Calculated properties

CoZn2Cl6 (C2/c) | r2SCAN+U+rVV10 | shortest Zn–Cl distance 2.26 Å | shortest Co–Cl distance 2.29 Å
TaCrMn2O6 (R3) | r2SCAN+U | shortest Ta–O distance 1.95 Å | shortest Cr–O distance 1.98 Å | shortest Mn–O distance 2.08 Å